compound, case, theory, remark, result
"Zn2SnO4 (P4122) with Si replacing 25% of the Sn atoms, i.e. 3.1×10²¹ Si atoms per cm³", "periodic array of neutral dopants, at the undoped r2SCAN lattice, site symmetry 2", DFT (r2SCAN), not checked against measurements, mean nearest-neighbor distance of Si 1.851 Å; shortest nearest-neighbor distance of Si 1.795 Å; longest nearest-neighbor distance of Si 1.910 Å; displacement of Si from the lattice site 0.05 Å; mean nearest-neighbor distance of the replaced atom in the undoped host 2.076 Å
Ga-site-doped GaSb (F-43m) with 5.5×10²⁰ Si atoms per cm³ (3.12% of that sublattice), "periodically repeated neutral dopants, r2SCAN+rVV10 lattice constants of the pristine host, site symmetry -43m", DFT (r2SCAN), not checked against measurements, mean nearest-neighbor distance of Si 2.621 Å; displacement of Si from the lattice site 0.00 Å; mean nearest-neighbor distance of the replaced atom in the undoped host 2.643 Å